At the HSE06 hybrid DFT level, trigonal LiGaZrCl6 (P-31c) shows a calculated bandgap of 3.0 eV.

According to HSE06 hybrid DFT, tetragonal Cs3VOF5 (I4mm) has a calculated bandgap of 4.1 eV.

At the HSE06 hybrid DFT level, weberite-type Na2MgFeF7 shows a calculated bandgap of 5.4 eV.

At the HSE06 hybrid DFT level, triclinic SrAl2B28 (P1) shows a calculated bandgap of 1.4 eV.

According to HSE06 hybrid DFT, trigonal Ca2Au6Sn (P-3m1) has a calculated bandgap of 0.0 eV.

According to HSE06 hybrid DFT, orthorhombic Cs2RbYCl6 (Pmmn) has a calculated bandgap of 6.3 eV.

At the HSE06 hybrid DFT level, RbTlRuBr6 (P312) shows a calculated bandgap of 1.2 eV.

At the r²SCAN+U level, tetragonal SrTi2Nb2O6 (P4/mmm) shows a calculated bandgap of 0.0 eV.

According to HSE06 hybrid DFT, MgRuPt6 (C2/m) has a calculated bandgap of 0.0 eV.

At the HSE06 hybrid DFT level, orthorhombic CsUPuO6 (Imma) shows a calculated bandgap of 2.5 eV.

According to r2SCAN meta-GGA, tetragonal Sc5HfIn4 (P4/mmm) has a calculated bandgap of 0.0 eV.

According to r2SCAN meta-GGA, orthorhombic Pb2MgWO6 (Pnma) has a calculated bandgap of 2.8 eV.

According to HSE06 hybrid DFT, monoclinic RbNa2PtF8 (P2/m) has a calculated bandgap of 2.5 eV.

At the r²SCAN+rVV10 level, CaLaNi (Immm) shows a calculated bandgap of 0.0 eV.

According to HSE06 hybrid DFT, monoclinic ScAm2NbO6 (P21/c) has a calculated bandgap of 0.9 eV.

According to HSE06 hybrid DFT, monoclinic K5InMo4O16 (C2/c) has a calculated bandgap of 5.0 eV.